First-principles data

crystal  system  theory  remark  shortest I–Mo_surf bond distance [Å]  longest adsorbate–surface I–Mo bond [Å]  height above the topmost non-hydrogen atom of the adsorbate-free surface [Å]
bare Mo(110)  I atom (bonded to 3 Mo of the surface; one of 4 alike) of reacted SiI4 (split into Si (on Mo) and 4 × I (on Mo)), coverage 0.89 per nm²  r²SCAN+rVV10  other products may be lower  2.79  2.94  2.3